{"formula": "V4Mn3Co", "sg": "Pmmm", "xc": "r²SCAN", "mean net atomic charge of V from Bader analysis [e]": 0.72, "mean net atomic charge of Mn from Bader analysis [e]": -0.64, "mean net atomic charge of Co from Bader analysis [e]": -0.97}
{"formula": "C16H17NO3S", "sg": "P-1", "xc": "r²SCAN+rVV10", "calculated E_gap [eV]": 3.12}
{"formula": "C7H7BrO", "sg": "P21", "xc": "r²SCAN+rVV10", "oxygen electric field gradient (Vzz) [×10²¹ V/m²]": -15.7, "η of the EFG at O": 0.96, "abs(CQ) for O [MHz]": 9.70, "O NQR frequency ν_NQR (highest line) [MHz]": 2.58, "bromine electric field gradient (Vzz) [×10²¹ V/m²]": 72.6, "η of the EFG at Br": 0.10}
{"formula": "Sr2ZnGa", "sg": "P21/m", "xc": "r²SCAN", "Sr 4d projected DOS at the Fermi level (states/eV per Sr atom)": 0.57, "Zn 3d projected DOS at the Fermi level (states/eV per Zn atom)": 0.006, "Ga 4s projected DOS at the Fermi level (states/eV per Ga atom)": 0.022, "Ga 4p projected DOS at the Fermi level (states/eV per Ga atom)": 0.69}
{"formula": "Ti3Ru4Al", "sg": "I4/mmm", "xc": "r²SCAN", "optical absorption per unit volume of a small spherical particle in water between 400 and 700 nm [μm²/μm³]": 6.4, "optical absorption per unit volume of a small spherical particle in water between 700 and 1350 nm [μm²/μm³]": 3.0}
{"formula": "MgCr4Se8", "sg": "F-43m", "xc": "r²SCAN", "electronic density of states at the Fermi level N(EF) [per eV per atom]": 0.16}
{"formula": "Li2CuO2", "sg": "Immm", "xc": "r²SCAN shifted to the HSE06 gap", "refractive index for 589 nm light polarised parallel to the a-axis": 2.01, "nb(589 nm)": 1.75, "index of refraction for c-polarized light (589 nm)": 1.95}
{"formula": "AgOCN", "sg": "P21/m", "xc": "r²SCAN+rVV10 shifted to the HSE06 gap", "direct absorption edge (α = 1 μm⁻¹) [eV]": 5.16, "calculated E_onset − Eg [eV]": 0.71, "direct absorption edge (α = 10 μm⁻¹) [eV]": 5.49, "589 nm absorption coefficient due to k-conserving transitions [per μm]": 0.00, "ideal solar cell efficiency for a 0.5 μm thick absorber with direct absorption only [%]": 0.0}
{"formula": "CaPdAu2", "sg": "P4/mmm", "xc": "r²SCAN", "formation energy per atom [eV atom⁻¹]": -0.62}
{"formula": "FePt4Cu3", "sg": "P4/mmm", "xc": "r²SCAN", "mean net atomic charge of Fe from Bader analysis [e]": 0.98, "mean net atomic charge of Pt from Bader analysis [e]": -0.52, "mean net atomic charge of Cu from Bader analysis [e]": 0.37}
{"formula": "Sr2WO5", "sg": "C2/c", "xc": "r²SCAN+SOC", "valence-band spin splitting [meV]": 0.00, "valence-band linear Rashba/Dresselhaus spin-splitting coefficient [eV Å]": 0.00, "energy separation of the spin-split conduction bands [meV]": 0.00, "coefficient α of the linear-in-k spin splitting in the conduction band [eV Å]": 0.00}
{"formula": "PtAu2Zn4", "sg": "Cmmm", "xc": "r²SCAN", "N(EF) with SOC [per eV per atom]": 0.30}
{"formula": "LaNiSb", "sg": "P63mc", "xc": "r²SCAN", "imaginary dielectric function ε2 (interband only) at 3 eV": 11, "imaginary dielectric function ε2 (interband only) at 5 eV": 12}
{"formula": "Na2UPu2S6", "sg": "C2/m", "xc": "r²SCAN+rVV10", "magnetic moment per atom [μB per atom]": 1.09}
{"formula": "La2Al2I", "sg": "P63/mmc", "xc": "r²SCAN+rVV10", "Drude plasma frequency [eV]": 2.92, "r.m.s. Fermi speed [×10⁵ m/s]": 5.15, "interconnect figure of merit ρλ [×10⁻¹⁶ Ω m²]": 30.2, "minimum plasma energy ħω_p [eV]": 1.31, "largest principal value of ωp [eV]": 3.45, "ρ0λ along the best axis [×10⁻¹⁶ Ω m²]": 21.8}
{"formula": "Mn16GeC4", "sg": "C2/m", "xc": "r²SCAN", "distance between the nearest manganese and carbon atoms [Å]": 1.94, "nearest-neighbour spacing d(Mn–Mn) [Å]": 2.41, "distance between the nearest manganese and germanium atoms [Å]": 2.53}
{"formula": "Eu2Ni12P7", "sg": "P-6", "xc": "r²SCAN", "mean net atomic charge of Eu from Bader analysis [e]": 1.34, "mean net atomic charge of Ni from Bader analysis [e]": 0.13, "mean net atomic charge of P from Bader analysis [e]": -0.61}
{"formula": "CuNiF5", "sg": "P-1", "xc": "r²SCAN+U", "bulk modulus B [GPa]": 49}
{"formula": "Sc4Ni2Ru", "sg": "R-3m", "xc": "r²SCAN", "distance between the nearest scandium and nickel atoms [Å]": 2.69, "distance between the nearest scandium and ruthenium atoms [Å]": 2.72}
{"formula": "Tl3MoO3F3", "sg": "R3", "xc": "r²SCAN", "r²SCAN bandgap excluding SOC [eV]": 3.34}
{"formula": "CsCuSeBr6", "sg": "C2", "xc": "r²SCAN+rVV10", "conduction-band effective mass [m₀]": 4.90}
{"formula": "ZnScInSe3", "sg": "P21/m", "xc": "r²SCAN+rVV10", "V/N [Å^3/atom]": 25.1}
{"formula": "Zr6VSb2", "sg": "P-62m", "xc": "r²SCAN", "electronic density of states at the Fermi level N(EF) [per eV per atom]": 0.76}
{"formula": "Rb3CdB5O10", "sg": "P21/c", "xc": "r²SCAN+SOC", "r2SCAN+SOC band gap [eV]": 4.33}